crystal; system; theory; minimum adsorbate–surface O–Rh distance [Å]
atomic O adsorbed on Rh(111) precovered with 6.0 O per nm²; 1.01 nm² cell; rev-vdW-DF2; 1.96